1. bare Pt(111), surface Pt atom (bonded to 9 Pt, and to 2 Si of the adsorbate; 0.2 Å above the adsorbate-free surface's top heavy atom) beside reacted Si2H6 (split into 2 × SiH (on Pt) and 4 × H (on Pt)), coverage 0.94 per nm²: r2SCAN+rVV10 (remark: other products may be lower) minimum bond distance r_min(Pt–Pt) 2.82 angstrom, Pt-Pt bond length (max) 2.91 angstrom, platinum–silicon bond distance to the adsorbate 2.30 angstrom